Computed values

rev-vdW-DF2 run on ZrPtS2Se2 (Pm) (remark: without LO-TO splitting) finished: maximum zone-center phonon frequency (no LO-TO splitting) = 376 1/cm
DFT (PBE) run on Zr2CSn MAX phase (P63/mmc), B substituting for C, 1 in 8 finished: N(E) within ~0.4 eV of E_F = 0.358 states/eV per atom
PET-OMat-S (machine-learned potential) run on CsSi (Cmcm), neutral N interstitial, 36-atom supercell, Cs-rich conditions finished: E_form = -0.36 eV
MEAM (force field) run on Fe3Co2Ni (Cmmm) (remark: doubtful: it relaxed to a cell whose proportions differ from the given one's by over 8%) finished: B_0 = 204 GPa
MACE-MPA-0 (machine-learned potential) run on ordered Sn0.5Ge0.5O2 (Cmmm) finished: B_0 = 190 GPa
DFT (PBE) run on ordered Cd0.5Zn0.5O (Pmm2), neutral missing Cd atom, +1% biaxial epitaxial strain on (100) (ordered-phase indexing), 32-atom simulation cell finished: mean radial displacement of the defect's first coordination shell (positive outward) = 0.149 Å, largest displacement magnitude among host-lattice atoms = 0.202 Å
rev-vdW-DF2 run on CoNiAsI (P3m1) finished: lattice parameter a = 3.789 Å, unit-cell parameter c = 6.547 Å, crystallographic density D_x = 6.517 g/cm3, mean nearest-neighbour (NN) spacing = 2.333 Å, average interlayer spacing = 6.547 Å
PBE+D3(BJ) run on NbMo3S8 (P-6m2) finished: lattice parameter a = 3.185 Å, unit-cell parameter c = 23.98 Å
DFT (r2SCAN) run on kesterite-type Cu2ZnSiSe4, In atom occupying a Zn lattice site, 1/4 substitution finished: lattice parameter a = 5.588 Å, unit-cell parameter c = 11.14 Å, average nearest-neighbor distance at the 4-coordinate dopant site = 2.704 Å, change in average atomic volume = 2.836 %
DFT (r2SCAN) run on Si4Ge3C (P-43m) (remark: doubtful: it includes the strain energy of another functional's geometry) finished: E_mix (ref. SiGe and SiC, both F-43m) = 283.6 meV per atom
DFT (r2SCAN) run on Cd2Zn4S3Te2Se (Cm) finished: conduction-band effective mass = 0.14 m0
PBE+D3(BJ) run on AgAlCl4 (C2/m), nanosheet, 1 monolayer finished: CBM depth below vacuum = 3.19 eV